At the DD-PBE0 on HSE06 geometries level, a defect pair of Ca at the Al position and Hf at the Al position in α-Al₂O₃ (charge +1, spin 1/2, about C1 symmetry, nucleus: O with 4 Al at 1.87 to 2.18 Å and 1 O at 2.12 Å, with the most spin) shows an isotropic hyperfine parameter a for ¹⁷O of -66.8 MHz, a ¹⁷O anisotropic hfi parameter (A∥ − a)/2 of -82.6 MHz, an oxygen-17 quadrupole coupling constant (QCC) of -8.55 MHz and a N↑ − N↓ in the atom's Voronoi cell of 0.499 electrons.
At the HSE level, a defect pair of C at the O position and Si at the Ga position in monoclinic Ga₂O₃ (charge 0, spin 1/2, on the Ga site with 4 O at a mean 1.84 Å and the O site with 3 Ga at a mean 1.87 Å, about C1 symmetry, nucleus: O with 3 Ga at 1.85 to 1.93 Å, 2.76 Å from the atom with the most spin) shows an isotropic hyperfine parameter a for ¹⁷O of -27.0 MHz, a ¹⁷O anisotropic hfi parameter (A∥ − a)/2 of -6.91 MHz, an oxygen-17 quadrupole coupling constant (QCC) of 6.52 MHz, an electric field gradient asymmetry parameter of 0.09, a N↑ − N↓ in the atom's Voronoi cell of 0.047 electrons and a l = 0 projected spin population in the atom's PAW sphere of 0.003 electrons.
According to HSE, a defect pair of Al at the Si position and Hf at the Si position in α-quartz SiO₂ (charge 0, spin 1/2, about C1 symmetry, nucleus: O with 2 Si at 1.61 to 1.62 Å, 4.75 Å from the atom with the most spin) (remark: HSE06, which gave the structure, may spread the hole too far) has an isotropic hyperfine parameter a for ¹⁷O of -0.32 MHz, a ¹⁷O anisotropic hfi parameter (A∥ − a)/2 of -4.54 MHz, an oxygen-17 quadrupole coupling constant (QCC) of -5.08 MHz, an electric field gradient asymmetry parameter of 0.37, a N↑ − N↓ in the atom's Voronoi cell of 0.024 electrons and a p-projected spin magnetization within the atom's PAW sphere of 0.022 electrons.
According to r2SCAN on HSE06 geometries, a defect pair of F at the O position and N at the O position in ordered Hf₀.₅Zr₀.₅O₂ (Pc, monoclinic) (polar orthorhombic phase, Hf and Zr in alternate (001) planes, charge +1, spin 1/2, on the O site with 1 Hf and 2 Zr at a mean 2.11 Å and the O site with 2 Hf and 1 Zr at a mean 2.11 Å, about C1 symmetry, nucleus: O with 2 Hf at 2.04 to 2.17 Å and 1 Zr at 2.16 Å, 2.63 Å from the atom with the most spin) (remark: this charge is never the stable one; in a test radical the isotropic part was over 25% off the all-electron value) has an isotropic hyperfine parameter a for ¹⁷O of -19.6 MHz and a ¹⁷O anisotropic hfi parameter (A∥ − a)/2 of -9.01 MHz.
At the PBEsol on HSE06 geometries level, a defect pair of Al at the Y position and Ca at the Y position in cubic Y₂O₃ (charge 0, spin 1/2, on the Y site with 6 O at a mean 2.28 Å and the Y site with 6 O at a mean 2.28 Å, about C1 symmetry, nucleus: O with 4 Y at 2.23 to 2.35 Å, 2.81 Å from the atom with the most spin) (remark: a lower, rearranged state exists) shows an isotropic hyperfine parameter a for ¹⁷O of -8.07 MHz, a ¹⁷O anisotropic hfi parameter (A∥ − a)/2 of -11.8 MHz, an oxygen-17 quadrupole coupling constant (QCC) of 1.07 MHz and a N↑ − N↓ in the atom's Voronoi cell of 0.075 electrons.
At the DD-PBE0 on HSE06 geometries level, Cu on Ge's site in rutile GeO2 (P42/mnm) (charge -2, spin 1/2, about C2h symmetry, nucleus: O with 3 Ge at 1.87 to 1.90 Å, 4.44 Å from the atom with the most spin, mean of 4 alike) shows an isotropic hyperfine parameter a for ¹⁷O of -1.38 MHz, a ¹⁷O anisotropic hfi parameter (A∥ − a)/2 of -0.51 MHz, an oxygen-17 quadrupole coupling constant (QCC) of 8.18 MHz and a N↑ − N↓ in the atom's Voronoi cell of 0.002 electrons.
At the DD-PBE0 on HSE06 geometries level, Ni at the Ti position in rutile TiO₂ (charge -2, spin 1, about D2h symmetry, nucleus: O with 3 Ti at 1.94 to 1.97 Å, 4.53 Å from the atom with the most spin, mean of 2 alike) shows an isotropic hyperfine parameter a for ¹⁷O of -0.41 MHz, a ¹⁷O anisotropic hfi parameter (A∥ − a)/2 of -0.28 MHz, an oxygen-17 quadrupole coupling constant (QCC) of 1.41 MHz and a N↑ − N↓ in the atom's Voronoi cell of 0.002 electrons.
At the r2SCAN on HSE06 geometries level, W on In's site in InGaZnO4 (P2/m) (Ga and Zn ordered in rows, charge +1, spin 1, on the In site with 6 O at a mean 2.19 Å, about C2h symmetry, nucleus: O with 1 W at 2.02 Å, 1 Zn at 2.04 Å and 2 In at 2.19 to 2.25 Å, 2.02 Å from the atom with the most spin, mean of 4 alike) (remark: sensitive to the k-mesh; in a test radical the isotropic part was over 25% off the all-electron value) shows an isotropic hyperfine parameter a for ¹⁷O of -4.55 MHz and a ¹⁷O anisotropic hfi parameter (A∥ − a)/2 of -2.54 MHz.
According to r2SCAN on HSE06 geometries, a defect pair of Zr at the In position and interstitial O in bixbyite In₂O₃ (Ia-3, cubic) (charge 0, spin 1/2, on the In site with 6 O at a mean 2.19 Å, about C1 symmetry, nucleus: O with 1 Zr at 2.01 Å, 1 O at 2.09 Å and 1 In at 2.10 Å, part of the defect and with the most spin) (remark: this charge is never the stable one; in a test radical the isotropic part was over 25% off the all-electron value) has an isotropic hyperfine parameter a for ¹⁷O of -79.6 MHz and a ¹⁷O anisotropic hfi parameter (A∥ − a)/2 of -87.9 MHz.
According to PBEsol on HSE06 geometries, a defect pair of Ta at the Hf position and a H interstitial defect in ferroelectric orthorhombic HfO₂ (charge -3, spin 1/2, about C1 symmetry, nucleus: O with 3 Hf at 2.10 to 2.24 Å and 1 Ta at 2.33 Å, 2.33 Å from the atom with the most spin) (remark: the electron may be partly the host's own) has an isotropic hyperfine parameter a for ¹⁷O of -8.47 MHz, a ¹⁷O anisotropic hfi parameter (A∥ − a)/2 of -3.37 MHz and a N↑ − N↓ in the atom's Voronoi cell of 0.039 electrons.
At the DD-PBE0 on HSE06 geometries level, a defect pair of N at the O position and Zr at the La position in hexagonal La₂O₃ (charge +3, spin 1/2, on the O site with 4 La at a mean 2.39 Å, about C1 symmetry, nucleus: O with 1 N at 1.36 Å and 5 La at 2.61 to 2.94 Å, 1.36 Å from the atom with the most spin) shows an isotropic hyperfine parameter a for ¹⁷O of -22.0 MHz, a ¹⁷O anisotropic hfi parameter (A∥ − a)/2 of -39.6 MHz, an oxygen-17 quadrupole coupling constant (QCC) of -10.3 MHz and a N↑ − N↓ in the atom's Voronoi cell of 0.228 electrons.
At the PBEsol on HSE06 geometries level, Co at the Mg position in cubic MgO (Fm-3m, cubic) (charge +2, spin 1/2, about D3d symmetry, nucleus: O with 1 Co at 1.92 Å and 5 Mg at 2.13 to 2.36 Å, 1.92 Å from the atom with the most spin, mean of 6 alike) (remark: a mean over unlike nuclei or directions; another electronic state than HSE06's) shows an isotropic hyperfine parameter a for ¹⁷O of -1.88 MHz, a ¹⁷O anisotropic hfi parameter (A∥ − a)/2 of 4.67 MHz, an oxygen-17 quadrupole coupling constant (QCC) of -5.78 MHz and a N↑ − N↓ in the atom's Voronoi cell of 0.019 electrons.
At the HSE level, a defect pair of Ga at the Zn position and N at the O position in wurtzite ZnO (charge +1, spin 1/2, about Cs symmetry, nucleus: O with 4 Zn at 1.97 to 1.99 Å, 3.13 Å from the atom with the most spin, mean of 2 alike) shows an isotropic hyperfine parameter a for ¹⁷O of -8.99 MHz, a ¹⁷O anisotropic hfi parameter (A∥ − a)/2 of -6.55 MHz, an oxygen-17 quadrupole coupling constant (QCC) of -0.50 MHz, an electric field gradient asymmetry parameter of 0.47, a N↑ − N↓ in the atom's Voronoi cell of 0.036 electrons and a l = 0 projected spin population in the atom's PAW sphere of 0.002 electrons.
According to r2SCAN on HSE06 geometries, a defect pair of F at the O position and N at the O position in rutile SnO₂ (P4₂/mnm, tetragonal) (charge +1, spin 1/2, about C2v symmetry, nucleus: O with 3 Sn at 2.05 to 2.09 Å, 2.9 Å from the atom with the most spin, mean of 4 alike) (remark: in a test radical the isotropic part was over 25% off the all-electron value) has an isotropic hyperfine parameter a for ¹⁷O of -2.65 MHz and a ¹⁷O anisotropic hfi parameter (A∥ − a)/2 of -3.29 MHz.
According to DD-PBE0 on HSE06 geometries, Bi at the Zr position in monoclinic ZrO₂ (charge 0, spin 1/2, about C1 symmetry, nucleus: O with 3 Zr at 2.13 to 2.26 Å and 1 Bi at 2.35 Å, 2.35 Å from the atom with the most spin) (remark: this charge is never the stable one) has an isotropic hyperfine parameter a for ¹⁷O of -26.2 MHz, a ¹⁷O anisotropic hfi parameter (A∥ − a)/2 of -9.74 MHz, an oxygen-17 quadrupole coupling constant (QCC) of -2.04 MHz and a N↑ − N↓ in the atom's Voronoi cell of 0.062 electrons.
At the DD-PBE0 on HSE06 geometries level, W at the Ti position in antiferrodistortive TiSrO₃ (charge +1, spin 1/2, about C1 symmetry, nucleus: O with 1 Ti at 1.95 Å, 1 W at 1.97 Å and 2 Sr at 2.74 to 2.76 Å, 1.97 Å from the atom with the most spin) (remark: some of the distortion may be the host's own) shows an isotropic hyperfine parameter a for ¹⁷O of 4.04 MHz, a ¹⁷O anisotropic hfi parameter (A∥ − a)/2 of -0.89 MHz, an oxygen-17 quadrupole coupling constant (QCC) of -1.52 MHz and a N↑ − N↓ in the atom's Voronoi cell of 0.020 electrons.